First-principles data

When YMnInS₃ [No. 62] is calculated with r2SCAN+rVV10, the average Y Bader charge is 2.00 e, the average Mn Bader charge is 1.13 e, the average In Bader charge is 0.69 e and the average S Bader charge is -1.27 e.
When Ta₆W₅Fe [No. 71] is calculated with r²SCAN, the average Ta Bader charge is 0.72 e, the average W Bader charge is -0.75 e and the average Fe Bader charge is -0.59 e.
We ran r²SCAN on Li₂Cd₅O₅ [No. 12] and found that its average Li Bader charge is 0.89 e, its average Cd Bader charge is 0.97 e and its average O Bader charge is -1.32 e.
We ran r2SCAN+rVV10 on BaZrSe₂S [No. 123] and found that its average Ba Bader charge is 1.56 e, its average Zr Bader charge is 2.12 e, its average Se Bader charge is -1.22 e and its average S Bader charge is -1.24 e.
When YHf₂Ir₂ [No. 139] is calculated with r²SCAN, the average Y Bader charge is 1.76 e, the average Hf Bader charge is 1.45 e and the average Ir Bader charge is -2.33 e.
When NbRuPt [No. 63] is calculated with r²SCAN, the average Nb Bader charge is 1.36 e, the average Ru Bader charge is -0.37 e and the average Pt Bader charge is -0.99 e.
When K₆MnSe₄ [No. 186] is calculated with r2SCAN+rVV10, the average K Bader charge is 0.78 e, the average Mn Bader charge is 1.04 e and the average Se Bader charge is -1.43 e.
We ran r2SCAN+rVV10 on C₂₈H₂₆N₄O₈ [No. 2] and found that its average C Bader charge is 0.39 e, its average H Bader charge is 0.17 e, its average O Bader charge is -1.25 e and its average N Bader charge is -1.34 e.
We ran r²SCAN on PdCu2Au6 [C2/m] and found that its average Pd Bader charge is 0.08 e, its average Cu Bader charge is 0.39 e and its average Au Bader charge is -0.14 e.
When Ag₃Zn₂Al₆ [No. 166] is calculated with r²SCAN, the average Ag Bader charge is -0.70 e, the average Zn Bader charge is -0.53 e and the average Al Bader charge is 0.53 e.
When Y₄Te₂SeS [No. 10] is calculated with r2SCAN+rVV10, the average Y Bader charge is 1.64 e, the average Te Bader charge is -1.46 e, the average Se Bader charge is -1.73 e and the average S Bader charge is -1.92 e.
We ran r²SCAN on BaMgZnS3 [Cmcm] and found that its average Ba Bader charge is 1.51 e, its average Mg Bader charge is 1.71 e, its average Zn Bader charge is 0.88 e and its average S Bader charge is -1.37 e.
When Ag7Ga2 [P-31m] is calculated with r²SCAN, the average Ag Bader charge is -0.05 e and the average Ga Bader charge is 0.19 e.
When KLiSb2S4 [Cmcm] is calculated with r²SCAN, the average K Bader charge is 0.83 e, the average Li Bader charge is 0.87 e, the average Sb Bader charge is 1.28 e and the average S Bader charge is -1.07 e.
When Zn₃Ga₃Al [No. 148] is calculated with r²SCAN, the average Zn Bader charge is -0.06 e, the average Ga Bader charge is -0.17 e and the average Al Bader charge is 0.70 e.
We ran r²SCAN on Ti3S [P42/n] and found that its average Ti Bader charge is 0.63 e and its average S Bader charge is -1.88 e.
We ran r²SCAN on KPH4 [Cmcm] and found that its average K Bader charge is 0.84 e, its average P Bader charge is 0.31 e and its average H Bader charge is -0.29 e.
When RbMgScCl₆ [No. 163] is calculated with r2SCAN+rVV10, the average Rb Bader charge is 0.89 e, the average Mg Bader charge is 1.74 e, the average Sc Bader charge is 2.03 e and the average Cl Bader charge is -0.78 e.
When FrAgPS₃ [No. 12] is calculated with r2SCAN+rVV10, the average Fr Bader charge is 0.84 e, the average Ag Bader charge is 0.33 e, the average P Bader charge is 1.33 e and the average S Bader charge is -0.83 e.
When Ra₂ScReO₆ [No. 225] is calculated with r²SCAN, the average Ra Bader charge is 1.61 e, the average Sc Bader charge is 2.06 e, the average Re Bader charge is 2.51 e and the average O Bader charge is -1.30 e.
When C16H12ClNO3 [P-1] is calculated with r2SCAN+rVV10, the average C Bader charge is 0.21 e, the average H Bader charge is 0.16 e, the average O Bader charge is -1.20 e, the average N Bader charge is -1.37 e and the average Cl Bader charge is -0.25 e.
We ran r²SCAN on Zr₂TiV [No. 225] and found that its average Zr Bader charge is 0.45 e, its average Ti Bader charge is 0.10 e and its average V Bader charge is -0.99 e.
When C10H16CdN6NiO2 [C2/c] is calculated with r2SCAN+rVV10, the average Cd Bader charge is 1.35 e, the average Ni Bader charge is 0.77 e, the average C Bader charge is 0.62 e, the average O Bader charge is -1.14 e, the average N Bader charge is -1.33 e and the average H Bader charge is 0.12 e.
When Na₂Ti₃Cl₈ [No. 12] is calculated with r2SCAN+U, the average Na Bader charge is 0.89 e, the average Ti Bader charge is 1.54 e and the average Cl Bader charge is -0.80 e.